Computed values

A-lanthana, N_O-Sr_La associate, charge +3, at a 4-fold site of O, C1 but nearly Cs symmetry, local vibrational mode: the highest of 3; r2SCAN meta-GGA; kinetic energy distribution (KED) fraction for the N atom in the defect 0.58; modal KE fraction (O neighbour, 1.36 Å from defect N) 0.26; modal KE fraction (O neighbour, 1.37 Å from defect N) 0.15; tilt of the defect N atom's oscillation direction away from the c-axis 22 degrees
cubic gallium(III) arsenide, N_As-H_i associate, charge 0, C3v symmetry, local vibrational mode: the 4th highest of 4; r2SCAN meta-GGA; kinetic energy distribution (KED) fraction for the N atom in the defect 0.83; kinetic energy distribution (KED) fraction for the H atom in the defect 0.06; mode KE fraction on one Ga at 2.05 Å from defect N (max. of 3 values) 0.03; fraction of the mode's kinetic energy on a Ga atom 2.05 Å from the defect's N atom (2nd largest fraction among 3 such atoms) 0.03; 3rd largest fractional contribution to the mode kinetic energy among the 3 Ga neighbors 2.05 Å away from the N of the defect 0.03; vibration angle of the defect's N atom from a ⟨111⟩ direction 0 degrees
zinc-blende AlAs (space group F-43m), C on As's site next to interstitial H, charge 0, C3v symmetry, local vibrational mode: the highest of 9, mainly a stretch of C-H; r2SCAN meta-GGA; kinetic energy distribution (KED) fraction for the H atom in the defect 0.93; kinetic energy distribution (KED) fraction for the C atom in the defect 0.07; vibration angle of the defect's H atom from a ⟨111⟩ direction 0 degrees
4H-SiC (space group P63mc), B on Si's site next to Sc on Si's site, 4H polytype, charge -1, Cs symmetry, local vibrational mode: the highest of 4, in a phonon gap; r2SCAN meta-GGA; mode KE fraction on one C at 1.74 Å from defect B (higher of 2 values) 0.28; kinetic energy distribution (KED) fraction for the B atom in the defect 0.16; fraction of the mode's kinetic energy on a C atom 1.74 Å from the defect's B atom (smaller fraction of 2 such atoms) 0.15; modal KE fraction (nearby C, higher value of 2) 0.05; kinetic energy distribution (KED) fraction for one carbon atom 1.84 Å from the defect's boron 0.04; modal KE fraction (nearby C, lower value of 2) 0.04
monoclinic ZrO2 (space group P21/c), Mg on Zr's site next to N on O's site, charge +2, at a 3-fold site of O, C1 symmetry, local vibrational mode: the 2nd highest of 2, an asymmetric O-N-O stretch; r2SCAN meta-GGA; kinetic energy distribution (KED) fraction for the N atom in the defect 0.54; modal KE fraction (O neighbour, 1.37 Å from defect N) 0.32; modal KE fraction (O neighbour, 1.31 Å from defect N) 0.08
diamond-cubic germanium, Si_Ge-Si_Ge associate, at the measured lattice, charge 0, D3d symmetry, local vibrational mode: the 2nd highest of 3, shared by the defect's Si and Si, 2-fold degenerate; r2SCAN meta-GGA; 3rd largest fractional contribution to the mode kinetic energy among the 4 Ge neighbors 2.42 Å away from the Si of the defect 0.03; 4th largest fractional contribution to the mode kinetic energy among the 4 Ge neighbours 2.42 Å away from the Si of the defect 0.03
wurtzite gallium(III) nitride (space group #186), Be_Ga-Si_Ga associate, charge 0, Cs symmetry, local vibrational mode: the 7th highest of 9, shared by the defect's Si and Be, in a phonon gap; r2SCAN meta-GGA; kinetic energy distribution (KED) fraction for the Si atom in the defect 0.28; kinetic energy distribution (KED) fraction for the Be atom in the defect 0.23; modal KE fraction (N neighbour, 1.80 Å from defect Si) 0.08; modal KE fraction (N neighbour, 1.79 Å from defect Si) 0.07; modal KE fraction (N neighbour, 1.78 Å from defect Si) 0.07; modal KE fraction (N neighbour, 1.76 Å from defect Si) 0.06
zincblende cadmium telluride (space group #216), Ag_Cd-Na_Cd associate, charge 0, Cs symmetry, local vibrational mode: the 3rd highest of 4 found about its light atoms; r2SCAN meta-GGA (remark: may lie within the host's longitudinal optical band); kinetic energy distribution (KED) fraction for the Na atom in the defect 0.14; mode KE fraction on one Cd at 3.35 Å from defect Na (higher of 2 values) 0.11; fraction of the mode's kinetic energy on a Cd atom 3.35 Å from the defect's Na atom (smaller fraction of 2 such atoms) 0.10; kinetic energy distribution (KED) fraction for one cadmium atom in the vicinity of the defect 0.09; modal KE fraction (Ag neighbour, 3.18 Å from defect Na) 0.06; mode KE fraction on one Te at 3.12 Å from defect Na (higher of 2 values) 0.05
zincblende indium(III) phosphide, N_P-O_P associate, charge +1, Cs symmetry, local vibrational mode: the highest of 6, mainly a stretch of In-N; r2SCAN meta-GGA (remark: the structure may be metastable in r2SCAN); kinetic energy distribution (KED) fraction for the N atom in the defect 0.94; modal KE fraction (In neighbour, 2.17 Å from defect N) 0.04; vibration angle of the defect's N atom from a ⟨111⟩ direction 22 degrees
2H-tungsten disulphide (space group #194), Nb_W-H_i associate, 2H polytype, at the measured lattice, charge 0, C2v symmetry, local vibrational mode: the 4th highest of 5, mostly of atoms other than the defect's H, in a phonon gap; r2SCAN meta-GGA; kinetic energy distribution (KED) fraction for one niobium atom 1.90 Å from the defect's hydrogen 0.38; mode KE fraction on one W at 1.83 Å from defect H (higher of 2 values) 0.14; fraction of the mode's kinetic energy on a W atom 1.83 Å from the defect's H atom (smaller fraction of 2 such atoms) 0.13; modal KE fraction (nearby S, higher value of 2) 0.08; modal KE fraction (nearby S, lower value of 2) 0.08
anatase titania, Al_Ti-N_O associate, charge +1, C1 but nearly Cs symmetry, local vibrational mode: the only one, mainly a stretch of O-N; r2SCAN meta-GGA; kinetic energy distribution (KED) fraction for the N atom in the defect 0.50; modal KE fraction (O neighbour, 1.34 Å from defect N) 0.48; tilt of the defect N atom's oscillation direction away from the c-axis 21 degrees
C (space group Fd-3m), Si on C's site next to interstitial C, charge +1, C1 but nearly Cs symmetry, local vibrational mode: the 2nd highest of 3; r2SCAN meta-GGA; kinetic energy distribution (KED) fraction for the C atom in the defect 0.47; fraction of the mode's kinetic energy on one C atom 1.36 Å from the defect C atom 0.28; fraction of the mode's kinetic energy on one C atom 1.39 Å from the defect C atom 0.15; fraction of the mode's kinetic energy on one C atom 1.30 Å from the defect C atom 0.07; vibration angle of the defect's C atom from a ⟨111⟩ direction 14 degrees